Simulation summary

SiO2/Si3N4, N atom (bonded to 1 H at 1.01 Å and 2 Si at 1.71 to 1.75 Å; 5.1 Å from the defect's centre; 2.9 Å into the amorphous Si3N4 from the other interface) at an N vacancy (charge 0; spin moment 1 μB; 5.8 Å into the amorphous Si3N4 from the interface) in a stack by r2SCAN ΔSCF on HSE06 geometries (remark: atoms' shifts narrowly missed their lab check; one small model of the interface; the mean of any spin-split line; atoms move off their sites; a lower structure may be missing) → core-level N 1s binding-energy shift (relative to the same atom without the defect) 0.12 eV
OCH3-functionalized α-cristobalite SiO2(101) (4.9 groups/nm²), Cl atom (in Cl3Si; bonded to Si; one of 3 alike) of reacted SiCl4 (split into Cl3Si (on O) and CH3Cl (with CH3 from the slab, with no bond to the surface)), surface coverage 0.61 nm⁻² by HSE06 ΔSCF on r2SCAN+rVV10 geometries (remark: not checked against measurements; other products may be lower) → core-level Cl 2p3/2 binding-energy shift (relative to Cl bonded to Si in gaseous SiCl4) -1.41 eV
bare molybdenum (110) substrate, band of the bend of CH bonded to two C and two Mo (mixed with the bend of CH bonded to two C and Mo; C-C stretch of CH bonded to two C and Mo; the 4th highest in wavenumber of 7 such; 2 modes per cell) at the reacting site after the step RuCp2 → Ru(C5H5)* + C5H5*, simulation cell of 1.1 nm² by DFT (PBEsol) (remark: such values missed their lab check in r2SCAN+rVV10; the product may have lower forms) → harmonic wavenumber (intensity-weighted mean) 1005 cm-1
surface-hydroxylated (0001) α-Al2O3 (areal density of bridging OH = 15.3 nm⁻²), surface O atom (bonded to 2 Al, and to Hf of the adsorbate; level with the adsorbate-free surface's top heavy atom; O-Al 1.83 to 1.91 Å, O-adsorbate Hf 1.92 Å) beside the adsorbed product of the step O-H* + O-HfCl3* → (O)2HfCl2* + HCl (earlier: HfCl4 binds at O-H and loses Cl as HCl), surface coverage 0.73 nm⁻² by HSE06 ΔSCF on r2SCAN+rVV10 geometries (remark: its lab check passed, but had no case like this; the product may have lower forms) → core-level O 1s binding energy (from the vacuum level of the adsorbate-free surface, calibrated to one measured line) 534.19 eV, core-level O 1s binding-energy shift (relative to the substrate's own line) 0.03 eV
HfSiO4 (I41/amd), Ni on Hf's site, charge -1, spin 3/2, about Cs symmetry, nucleus: Hf with 8 O at 2.10 to 2.29 Å, 3.5 Å from the atom with the most spin, mean of 2 alike by hybrid DFT (HSE06) (remark: hardly checked against measurements for such a metal; the isotropic part lacks core polarization) → isotropic ¹⁷⁷Hf hyperfine coupling a -2.60 MHz, axial ¹⁷⁷Hf hyperfine coupling b (A∥ = a + 2b) 0.15 MHz
the gas-phase insertion SiCl(CH3)3 + GeH2 → CH3GeH2SiCl(CH3)CH3 by transition-state theory with Eckart tunneling on ωB97M-V//ωB97X-D3(BJ) (remark: this method missed its lab check on rates; may be far slower at low pressure) → log10 of the rate constant in cm³ molecule⁻¹ s⁻¹ (100 °C, high-pressure limit) -26.3, log10 of the rate constant in cm³ molecule⁻¹ s⁻¹ (200 °C, high-pressure limit) -23.7, log10 of the rate constant in cm³ molecule⁻¹ s⁻¹ (300 °C, high-pressure limit) -22.0, log10 of the rate constant in cm³ molecule⁻¹ s⁻¹ (400 °C, high-pressure limit) -20.8
SiH4 adsorbed on the PF3-precovered Si-terminated Mo3Si(110) surface (3.7 PF3/nm²), A = 1.35 nm² by rev-vdW-DF2 (remark: the layer rearranges into a higher form than its reference, and a lower one may exist) → shortest bond from adsorbate Si to surface Mo 2.65 Å, shortest bond from adsorbate Si to surface Si 2.76 Å, shortest bond from adsorbate H to surface Mo 1.81 Å, longest Si-H bond length within the adsorbate 1.71 Å
the third transition state in the aqueous cleavage of the Ge-Ge bond of Ge(OH)3-GeH3 (a cluster model of germanium) by acid hydrolysis with H3O⁺, 3 further explicit waters, etchant at 1 mol/L, associative path; at this point: 2 H transfers by B3LYP-D4/C-PCM → Ge-Ge distance (bond to the leaving group) 4.102 Å, magnitude of the imaginary frequency 799 cm-1
distorted cubic TaN(100) without adsorbates, C atom (bonded to 3 F and C; one of 2 alike) of intact adsorbed hexafluoroacetylacetone (enol), surface coverage 0.65 nm⁻² by RPBE ΔSCF on r2SCAN+rVV10 geometries (remark: not checked against measurements; the thin slab distorts; the surface is metastable, as it has a lower form; the slab is probably too thin, so it may be 0.4 eV off) → core-level C 1s binding-energy shift (relative to C bonded to 3 F and C in gaseous Hhfac, a mean over 2 such atoms, after adding the adsorbate-free surface's work function) -3.33 eV
cassiterite (SnO2), Sn-site Mn, charge -1, spin 2, about C2h symmetry, nucleus: O with 1 Mn at 1.95 Å and 2 Sn at 2.07 to 2.08 Å, 1.95 Å from the atom with the most spin, mean of 2 alike by DD-PBE0 on HSE06 geometries → isotropic ¹⁷O hyperfine coupling a 2.20 MHz, axial ¹⁷O hyperfine coupling b (A∥ = a + 2b) 1.89 MHz, quadrupole coupling eQVzz/h of ¹⁷O 6.71 MHz, net spin on the atom (in its Voronoi cell) -0.008 electrons
TiB2 (P6/mmm), F hopping between interstitial positions by r2SCAN+rVV10 on rescaled r2SCAN geometries (remark: not checked against measurements) → migration barrier for diffusion in three dimensions (without zero-point energy) 2.41 eV, migration barrier for diffusion in three dimensions (with zero-point energy from r2SCAN) 2.38 eV
Ga-Zn-O in the amorphous phase (Ga:Zn at. ratio 2:1), O atom (bonded to 3 Ga; to 3 Ga and 1 Zn without the defect; 2.78 Å from the defect) at an O vacancy holding two H (charge +2; as one H on metal and a hydroxyl; the missing O was bonded to 2 Ga and 1 Zn; nearest metals Zn at 1.7 Å, Ga at 1.8 Å, Ga at 3.1 Å, Ga at 3.3 Å and Ga at 3.3 Å) by DFT (r2SCAN) (remark: not checked against measurements; a learned potential made the glass; includes a lasting rearrangement of the glass; without the cell's charged background, about 0.2 eV higher per unit of positive charge; with the core hole its sign may differ) → initial-state O 1s binding-energy shift (relative to its element's mean in the defect-free film) 0.93 eV, initial-state O 1s binding-energy shift (relative to the same atom without the defect) -0.27 eV
4H-SiC(0001), with one H on each top Si atom, band of the Si-H stretch of SiH bonded to three C (5 modes per cell) at the reacting site before the step Si-H* + Hf(NMe2)4 → Si-Hf(NMe2)3* + HNMe2, 1.0 nm² cell by DFT (PBEsol) (remark: not checked against measurements; rough, from few k-points) → infrared intensity (per cell, summed over both in-plane directions) 0.0 km/mol
zinc blende GaP (F-43m), antisite P on the Ga sublattice, spin-polarized, total moment 0 μB at charge state +2 and 1 μB at charge state +1 by HISS (remark: such values missed their lab check) → relaxation energy (charge +2, from the geometry of charge +1) 0.68 eV, Huang Rhys factor (charge +2, from the geometry of charge +1) 22, effective phonon energy (charge +2, along the +2/+1 configuration coordinate) 30 meV, relaxation energy (charge +1, from the geometry of charge +2) 0.40 eV, Huang Rhys factor (charge +1, from the geometry of charge +2) 19, effective phonon energy (charge +1, along the +2/+1 configuration coordinate) 20 meV
Ga-Zn-O in the amorphous phase (Ga:Zn at. ratio 1:2), Ga atom (bonded to 4 O; 2.40 Å from the defect) at interstitial H (charge +1; as a hydroxyl; nearest metals Zn at 2.4 Å, Ga at 2.4 Å, Zn at 2.5 Å, Zn at 2.7 Å and Ga at 2.9 Å) by DFT (r2SCAN) (remark: such values missed their lab check; a learned potential made the glass) → quadrupole coupling C_Q of ⁷¹Ga -21.8 MHz, field-gradient asymmetry η 0.12
interstitially incorporated Ir in amorphous Hf2Si2O5N2, charge state +2, averaged over the lowest-energy site in each cell by DFT (r2SCAN) (remark: this method missed its lab check; a learned potential made the glass) → distance from Ir to its nearest atom 1.98 Å